DFT results

One CH4 molecule in a-SiO$_2$ (normal density, bond-switching model) was studied in transition-state theory on r2SCAN+rVV10 (remark: not checked against measurements; the glass is a bond-switching model; uncertain by an order of magnitude or more; a real film may be far more permeable), where its log₁₀[P/(mol m⁻¹ s⁻¹ Pa⁻¹)] for the dilute gas at 25 °C, 5-cell median equals -40.0, its log₁₀[P/(mol m⁻¹ s⁻¹ Pa⁻¹)] for the dilute gas at 200 °C, 5-cell median equals -30.9, its log₁₀[P/(mol m⁻¹ s⁻¹ Pa⁻¹)] for the dilute gas at 400 °C, 5-cell median equals -26.2 and its log₁₀[P/(mol m⁻¹ s⁻¹ Pa⁻¹)] for the dilute gas at 900 °C, 5-cell median equals -21.4.